First-principles data

According to DFT-r2SCAN, a free-standing 1.05 nm diameter [100] nanowire of Al3Hf in I4/mmm (D022 structure, 20 atoms per repeat, as Al15Hf5) (remark: this method missed its lab check on elements' work functions; partly reconstructed from the ideal cut) has a work function Φ of 4.03 eV.
According to r2SCAN+rVV10, the clean Mo(211) surface after uptake of 16.5 N atoms/nm² (A = 0.97 nm² per surface cell) (remark: a rebuilt layer, which a real surface needn't reach; its electronic state is in doubt; r2SCAN+rVV10's magnetism here may be an artefact; this method missed its lab check on level shifts) has a WF of 4.71 eV and a Φ(modified) − Φ(unmodified) of 0.51 eV.
According to rev-vdW-DF2//r2SCAN+rVV10, N adsorbed on clean RuAl(110), coverage 8.0 nm⁻² (A = 1.00 nm² per surface cell) (remark: a rebuilt layer, which a real surface needn't reach; r2SCAN+rVV10 missed its lab check on level shifts; r2SCAN+rVV10's magnetism here may be an artefact) has a WF of 4.88 eV and a Φ(modified) − Φ(unmodified) of -0.05 eV.
At the DFT-r2SCAN level, an isolated 0.56 nm thick (100) slab of palladium monosilicide in No. 62 (slab of 8 atomic layers cleaved to leave Si 0.97 Å above the underlying Pd plane on each face) (remark: this method missed its lab check on elements' work functions) shows a work function Φ of 5.01 eV.
According to r2SCAN+rVV10, initially bare NbN(100) with 2.6 N per nm² removed and 3 F put in place of each (A = 0.78 nm² per surface cell) has a WF of 6.20 eV and a Φ(modified) − Φ(unmodified) of 3.02 eV.
At the RPBE on rescaled r2SCAN geometries level, a free-standing 0.43 nm thick (111) film of OsAl in Pm-3m (5 atomic layers, both faces Al-terminated) (remark: this method missed its lab check on elements' work functions) shows a work function Φ of 4.62 eV.
According to RPBE on rescaled r2SCAN geometries, a free-standing 1.46 nm thick (110) film of PtAl2 in Fm-3m (7 atomic layers) (remark: this method missed its lab check on elements' work functions) has a work function Φ of 4.40 eV.
At the RPBE//r2SCAN+rVV10 level, initially bare Rh(111), after adsorbing 16.1 F per nm² (0.75 nm² cell) (remark: a rebuilt layer, which a real surface needn't reach; r2SCAN+rVV10 missed its lab check on level shifts; r2SCAN+rVV10's magnetism here may be an artefact) shows a WF of 7.02 eV and a Φ(modified) − Φ(unmodified) of 2.03 eV.
At the RPBE//r2SCAN+rVV10 level, the clean Pd(111) surface after uptake of 7.6 Cl atoms/nm² (A = 0.79 nm² per surface cell) (remark: its electronic state is in doubt; r2SCAN+rVV10 missed its lab check on level shifts; r2SCAN+rVV10's magnetism here may be an artefact) shows a WF of 5.93 eV and a Φ(modified) − Φ(unmodified) of 0.91 eV.
According to rev-vdW-DF2, adsorbed NH2 on Al/Cu-terminated θ-CuAl2(101) (lateral cell area: 1.41 nm²) (remark: the surface itself rearranges) has a work function Φ at 8.5 nm⁻² of 2.35 eV, a work function Φ at 9.9 nm⁻² of 2.20 eV and a q_Bader per adsorbate (average, 9.9 nm⁻²) of -0.81 e.
At the PBEsol on rescaled r2SCAN geometries level, a freestanding [10-10]-oriented nanowire, 0.58 nm in diameter, of niobium disilicide in No. 180 (15 atoms/cell, cell formula Nb5Si10) (remark: this method missed its lab check on elements' work functions; partly reconstructed from the ideal cut) shows a work function Φ of 4.11 eV.
At the PBEsol on rescaled r2SCAN geometries level, an isolated 2.98 nm thick (100) slab of zirconium mononitride in No. 225 (number of atomic layers N = 13) (remark: this method missed its lab check on elements' work functions) shows a work function Φ of 2.36 eV.
At the DFT-r2SCAN level, an isolated 1.17 nm thick (001) slab of tantalum monoarsenide in No. 109 (asymmetric slab of 8 atomic layers, ordered F adlayer (8.4 atoms/nm²) on the Ta-terminated top surface) (remark: this method missed its lab check on elements' work functions) shows a mean work function φ (upper and lower surfaces) of 5.74 eV.
According to rev-vdW-DF2, a N(CH3)2 adlayer on Al-terminated tetragonal D0₂₃ ZrAl3(110) (lateral cell area: 1.47 nm²) (remark: the surface itself rearranges; may be far too high, as forms that rebuild the surface were set aside) has a work function Φ at 6.8 nm⁻² of 3.10 eV and a q_Bader per adsorbate (average, 6.8 nm⁻²) of -0.90 e.
According to PBEsol on rescaled r2SCAN geometries, a free-standing 1.05 nm diameter [010] nanowire of IrSi in Pnma (20 atoms per repeat, as Ir10Si10) (remark: this method missed its lab check on elements' work functions) has a work function Φ of 4.76 eV.
According to rev-vdW-DF2, 1,3-cyclohexadiene on Ir(100) (1.19 nm² cell, chd: 1,3-cyclohexadiene) has a work function Φ at 0.8 nm⁻² of 4.95 eV, a q_Bader per adsorbate (average, 0.8 nm⁻²) of -0.13 e, a work function Φ at 1.7 nm⁻² of 4.41 eV, a q_Bader per adsorbate (average, 1.7 nm⁻²) of -0.21 e, a work function Φ at 2.5 nm⁻² of 4.20 eV and a q_Bader per adsorbate (average, 2.5 nm⁻²) of -0.23 e.
According to RPBE//r2SCAN+rVV10, initially clean NiSi(010) (Pnma setting, b the shortest axis) after adsorption of 3.5 N/nm² (A = 1.13 nm² per surface cell) (remark: a rebuilt layer, which a real surface needn't reach; the starting surface has a lower form) has a WF of 4.57 eV and a Φ(modified) − Φ(unmodified) of 0.02 eV.
At the RPBE on rescaled PBEsol geometries level, an isolated 0.68 nm thick (111) slab of platinum in No. 225 (slab of 3 atomic layers, ordered N adlayer (7.5 atoms/nm²) on the top surface) (remark: this method missed its lab check on elements' work functions) shows a mean work function φ (upper and lower surfaces) of 5.89 eV.
At the RPBE on rescaled r2SCAN geometries level, a free-standing 1.47 nm thick (100) film of Cu3Al in Pmmn (with the a axis shorter than b, 7 atomic layers) (remark: this method missed its lab check on elements' work functions) shows a work function Φ of 4.62 eV.
According to DFT-r2SCAN, a free-standing 3.92 nm thick (0001) film of Ta2N in P-3m1 (24 atomic layers, both faces Ta-terminated and cut 1.26 Å above the next N layer) (remark: this method missed its lab check on elements' work functions) has a work function Φ of 4.91 eV.
According to r2SCAN+rVV10, the clean Ru(10-10) surface after uptake of 4.4 H atoms/nm² (A = 0.92 nm² per surface cell) (remark: its electronic state is in doubt; r2SCAN+rVV10's magnetism here may be an artefact; this method missed its lab check on level shifts) has a WF of 5.20 eV and a Φ(modified) − Φ(unmodified) of 0.34 eV.
According to DFT-r2SCAN, an isolated 1.09 nm thick (110) slab of Ru2Al3 in No. 139 (number of atomic layers N = 5) (remark: this method missed its lab check on elements' work functions) has a work function Φ of 4.61 eV.
According to r2SCAN+rVV10, V adatom on a free-standing 1T-TiS2 monolayer containing a single top-layer S vacancy (adsorbed from above, 47-atom sheet supercell) has a vacuum level on the atom's side minus Fermi level of 5.22 eV.
At the DFT-r2SCAN level, a freestanding [100]-oriented nanowire, 0.94 nm in diameter, of osmium monosilicide in No. 221 (16 atoms/cell, cell formula Os8Si8) (remark: this method missed its lab check on elements' work functions; magnetic here, unlike the bulk, perhaps spuriously) shows a work function Φ of 4.67 eV.
At the RPBE on rescaled r2SCAN geometries level, a free-standing 0.97 nm diameter [2-1-10] nanowire of VSi2 in P6222 (27 atoms per repeat, as V9Si18) (remark: this method missed its lab check on elements' work functions; partly reconstructed from the ideal cut) shows a work function Φ of 4.36 eV.
According to RPBE on rescaled r2SCAN geometries, an isolated 1.14 nm thick (110) slab of copper in No. 225 (slab of 9 atomic layers, ordered O adlayer (5.5 atoms/nm²) on the top surface) (remark: this method missed its lab check on elements' work functions) has a mean work function φ (upper and lower surfaces) of 4.79 eV.
At the RPBE on rescaled r2SCAN geometries level, an isolated 1.74 nm thick (110) slab of tantalum monocarbide in No. 225 (number of atomic layers N = 11) (remark: this method missed its lab check on elements' work functions) shows a work function Φ of 3.88 eV.
At the RPBE on rescaled r2SCAN geometries level, an isolated 0.2 nm thick (11-20) slab of Ni2Al3 in No. 164 (1 monolayer) (remark: this method missed its lab check on elements' work functions) shows a work function Φ of 4.42 eV.
According to DFT-r2SCAN, a freestanding [001]-oriented nanowire, 0.92 nm in diameter, of hafnium disilicide in No. 63 (15 atoms/cell, cell formula Hf5Si10) (remark: this method missed its lab check on elements' work functions; partly reconstructed from the ideal cut; magnetic here, unlike the bulk, perhaps spuriously) has a work function Φ of 4.37 eV.
According to rev-vdW-DF2//r2SCAN+rVV10, S adsorbed on clean TiN(100), coverage 11.2 nm⁻² (A = 0.71 nm² per surface cell) (remark: a rebuilt layer, which a real surface needn't reach) has a WF of 6.20 eV and a Φ(modified) − Φ(unmodified) of 3.01 eV.
According to rev-vdW-DF2//r2SCAN+rVV10, the clean Ag(111) surface after uptake of 13.9 H atoms/nm² (A = 0.86 nm² per surface cell) (remark: r2SCAN+rVV10 missed its lab check on level shifts) has a WF of 5.06 eV and a Φ(modified) − Φ(unmodified) of 0.33 eV.
According to RPBE//r2SCAN+rVV10, initially bare Au(100), after adsorbing 11.9 H per nm² (1.34 nm² cell) (remark: r2SCAN+rVV10 missed its lab check on level shifts) has a WF of 5.02 eV and a Φ(modified) − Φ(unmodified) of 0.17 eV.